Computed values

crystal  symmetry  case  theory  remark  result
NbSSe  -  nanosheet, uniaxial ΔL/L<sub>0</sub> = +0.75% along the in-plane direction orthogonal to a shortest lattice vector  PET-MAD-S 1.6 (machine-learned potential)  -  energy difference ΔE with respect to the unstrained lattice 0.370 meV/atom; in-plane uniaxial stress (+ tensile, − compressive) 0.450 N/m
Ge<sub>2</sub>SbGaTe<sub>5</sub>  P3m1  biaxially strained by +3% in the (0001) plane, cell otherwise fixed  rev-vdW-DF2  -  energy difference ΔE with respect to the unstrained lattice 14.19 meV/atom; mean in-plane stress σ<sub>∥</sub> (positive = tensile) 2.558 GPa
MgZrTiO<sub>5</sub>  Amm2  sheared by +4.5% between the [100] and [010] axes  SCAN  -  energy difference ΔE with respect to the unstrained lattice 6.558 meV/atom; τ<sub>shear</sub> 3.781 GPa
TaVTe<sub>8</sub>  P422  (110)-plane biaxial strain: +3.6%  SevenNet-l3i5 (machine-learned potential)  -  energy difference ΔE with respect to the unstrained lattice 7.956 meV/atom; mean in-plane stress σ<sub>∥</sub> (positive = tensile) 1.011 GPa
SiGe  R3m  -2% biaxial strain in the (11-20) plane  GFN1-xTB (tight binding)  -  energy difference ΔE with respect to the unstrained lattice 8.844 meV/atom; mean in-plane stress σ<sub>∥</sub> (positive = tensile) -3.043 GPa
Fe<sub>3</sub>Ni<sub>3</sub>O<sub>8</sub>  Imm2  ε_[001] = +0.8%, uniaxial  MACE-MPA-0 (machine-learned potential)  -  energy difference ΔE with respect to the unstrained lattice 0.285 meV/atom; σ (uniaxial, tension positive) 1.070 GPa
Sc<sub>6</sub>CdB<sub>2</sub>Sb  P4/mmm  ε_[001] = +3.6%, uniaxial  PET-OMAD-S (machine-learned potential)  -  energy difference ΔE with respect to the unstrained lattice 12.20 meV/atom; σ (uniaxial, tension positive) 5.470 GPa
CrFe<sub>3</sub>O<sub>6</sub>  R3  biaxially strained by +2% in the (0001) plane, cell otherwise fixed  PBE  doubtful  energy difference ΔE with respect to the unstrained lattice 10.65 meV/atom
ZnCdW<sub>2</sub>O<sub>8</sub>  P2  ε_[100] = -0.8%, uniaxial  r2SCAN  -  energy difference ΔE with respect to the unstrained lattice 0.363 meV/atom; σ (uniaxial, tension positive) -1.114 GPa
beta-Sn3N4  P63/m  +1.5% uniaxial strain along [11-20]  MACE-MPA-0 (machine-learned potential)  -  energy difference ΔE with respect to the unstrained lattice 1.268 meV/atom; σ (uniaxial, tension positive) 1.560 GPa
ScNaF<sub>4</sub>  R-3m  ε_[0001] = +1.6%, uniaxial  PBE  -  energy difference ΔE with respect to the unstrained lattice 0.363 meV/atom; σ (uniaxial, tension positive) 1.082 GPa
GaSc<sub>2</sub>AlB<sub>2</sub>N<sub>6</sub>  Cm  ε_[100] = +2%, uniaxial  PET-MAD-S 1.6 (machine-learned potential)  -  energy difference ΔE with respect to the unstrained lattice 2.436 meV/atom; σ (uniaxial, tension positive) 3.868 GPa
PtNiSi<sub>2</sub>  P2<sub>1</sub>  (001)-plane biaxial strain: +1%  PBE  doubtful  energy difference ΔE with respect to the unstrained lattice 1.586 meV/atom
pilsenite (Bi<sub>4</sub>Te<sub>3</sub>)  R-3m  (0001)-plane biaxial strain: -1.5%  PBE  -  energy difference ΔE with respect to the unstrained lattice 3.006 meV/atom; mean in-plane stress σ<sub>∥</sub> (positive = tensile) -0.896 GPa
ZrTi<sub>4</sub>Nb<sub>3</sub>N<sub>8</sub>  R3m  ε_[0001] = +1%, uniaxial  PET-OMAD-S (machine-learned potential)  -  energy difference ΔE with respect to the unstrained lattice 0.908 meV/atom; σ (uniaxial, tension positive) 2.802 GPa
Ba<sub>2</sub>SrTi<sub>3</sub>O<sub>9</sub>  Pm  (001)-plane biaxial strain: +1.6%  rigid-ion Morse (force field)  doubtful  energy difference ΔE with respect to the unstrained lattice 4.295 meV/atom; mean in-plane stress σ<sub>∥</sub> (positive = tensile) 3.328 GPa
AlBN2  P3m1  -3.6% biaxial strain in the (0001) plane, other dimensions held  SevenNet-l3i5 (machine-learned potential)  -  energy difference ΔE with respect to the unstrained lattice 41.61 meV/atom; mean in-plane stress σ<sub>∥</sub> (positive = tensile) -23.76 GPa
ZnSnSb2  I-42d  +1.2% biaxial strain in the (001) plane  PBEsol  -  energy difference ΔE with respect to the unstrained lattice 1.709 meV/atom; mean in-plane stress σ<sub>∥</sub> (positive = tensile) 0.774 GPa
Hf3NbO8  P-4m2  -0.8% biaxial strain in the (110) plane  PET-MAD-S 1.6 (machine-learned potential)  -  energy difference ΔE with respect to the unstrained lattice 2.115 meV/atom; mean in-plane stress σ<sub>∥</sub> (positive = tensile) -3.848 GPa
Ga<sub>5</sub>Al<sub>3</sub>Se<sub>8</sub>  P3m1  sheared by +1.12% between the [1-100] and [0001] axes  PBE+D3(BJ)  -  energy difference ΔE with respect to the unstrained lattice 0.089 meV/atom; τ<sub>shear</sub> 0.106 GPa
CaSc<sub>2</sub>Si<sub>2</sub>O<sub>8</sub>  P-3c1  (0001)-plane biaxial strain: -2.4%  PBE  -  energy difference ΔE with respect to the unstrained lattice 6.549 meV/atom; mean in-plane stress σ<sub>∥</sub> (positive = tensile) -2.860 GPa
Al<sub>3</sub>PAs<sub>2</sub>  P3m1  (0001)-plane biaxial strain: -1.2%  r2SCAN  -  energy difference ΔE with respect to the unstrained lattice 3.775 meV/atom; mean in-plane stress σ<sub>∥</sub> (positive = tensile) -2.273 GPa
Pb<sub>3</sub>SiGe<sub>4</sub>  P3m1  under uniaxial strain of +1.5% in the [1-100] direction, other dimensions fixed  MACE-MPA-0 (machine-learned potential)  -  energy difference ΔE with respect to the unstrained lattice 1.362 meV/atom; σ (uniaxial, tension positive) 0.967 GPa
SnGe  C2/m  +2.25% biaxial strain in the (001) plane, other dimensions held  r2SCAN  doubtful: it includes the strain energy of another functional's geometry  energy difference ΔE with respect to the unstrained lattice 2.027 meV/atom